Computed values

[r2SCAN+rVV10//rev-vdW-DF2] reaction C5H6* → C5H5* + H* on the Ru(0001) surface (remark: the same calculation in rev-vdW-DF2 missed its lab check): activation energy from the adsorbed reactant = 0.29 eV, apparent activation barrier, referenced to the gas-phase reactant = -2.44 eV
[PBE0-D3(BJ)//ωB97X-D3(BJ)] the gas-phase ion-pair formation e⁻ + SiH2FI → SiH2F⁺ + I⁻ + e⁻ (remark: not checked against measurements): thermodynamic threshold (T = 0 K) = 8.49 eV
[HSE06 hybrid DFT] +2 charge state of a peroxide created by self-trapping of holes in a-In-Ga-O (In-to-Ga ratio of 1 to 2), on atoms within a few Å of an O site at the top of the valence band, originally bonded to Ga at 1.80 Å, In at 2.13 Å, In at 2.20 Å (remark: a learned potential made the glass; not checked against measurements, and a related check on crystals missed; one site in one model): E_CBM - E(+2/0) = 1.69 eV, E(+2/0) - E_VBM = 1.18 eV
[BEEF-vdW on rev-vdW-DF2 geometries] bare (111)-oriented silver surface, ordered monolayer of the thiol C6H5F9S (R-SH → RS* + ½ H2, R = 1H,1H,2H,2H-perfluorohexyl), 3.47 molecules per nm², 1 per cell (remark: not checked against measurements): surface work function prior to functionalisation = 4.63 eV
[r2SCAN ΔSCF on r2SCAN+rVV10 geometries] bare InP(110), O atom (bonded to H and C; donating an H bond to O) of intact adsorbed acetylacetone (enol), coverage 0.68 per nm² (remark: not checked against measurements; less sure, as electrons probably drifted into a level that the hole pulls down): core-level O 1s binding-energy shift (relative to O bonded to H and C in gaseous Hacac) = -0.16 eV, final-state (screening) part of the O 1s shift (relative to O bonded to H and C in gaseous Hacac) = -1.80 eV
[CCSD(T)//PBE0-D3(BJ)] the gas-phase reaction TaEt5 → TaEt4 + Et: BDE_298 = 233.9 kJ/mol
[rev-vdW-DF2] coherently strained W on Nb(110) (remark: the same calculation in r2SCAN+rVV10 missed its lab check on wetting): ΔE per atom for adding monolayer 1 from unstrained bulk metal (< 0 for wetting) = 0.52 eV, layer-resolved formation energy per atom, ML 2, relative to unstrained bulk metal = 0.04 eV, layer-resolved formation energy per atom, ML 3, relative to unstrained bulk metal = 0.09 eV, surface energy change Δγ at 1 ML, with the film metal referenced to its bulk = 1.09 J/m2, cohesive energy per atom of the first monolayer on the substrate, including film–substrate bonding, vs. free atoms (positive = bound) = 8.21 eV, energy per atom to bury the first monolayer beneath the top substrate layer = -0.52 eV
[LAK on r2SCAN geometries] a-InGaZnO (In:Ga:Zn = 1:3:6), O atom (neighbours Zn at 1.92 Å (which has 5 O), Zn at 1.94 Å (4 O), Zn at 1.99 Å (5 O), Zn at 2.00 Å (5 O); 2.33 Å from the defect) at interstitial H (charge 0; as H on metal; nearest metals Zn at 1.8 Å, Zn at 2.4 Å, Ga at 2.7 Å, Ga at 2.8 Å and In at 3.3 Å) (remark: a learned potential made the glass; the structure isn't a minimum in HSE06; this form is never the stable one in HSE06): ¹⁷O isotropic hyperfine coupling constant = -64.0 MHz, ¹⁷O hyperfine principal value (smallest in magnitude) = -40.0 MHz, ¹⁷O hyperfine coupling Ayy (intermediate-magnitude principal value) = -41.0 MHz, ¹⁷O hyperfine coupling Azz (largest-magnitude principal value) = -111 MHz